First-principles data

Formula  Space group  Method  Remark  Electron injection barrier from CdTe at the most stable face (HSE06) [eV]
Mg3TeO6(11-20) surface  R-3, no. 148  band alignment (HSE06, as a correction to r2SCAN+rVV10)  about 0.6 eV less on a face of like energy  2.50
Ca3MoO6(11-20) surface  R-3, no. 148  band alignment (HSE06, as a correction to r2SCAN+rVV10)  from the mean of two faces 0.7 eV apart; about 0.6 eV more on a face of like energy  2.02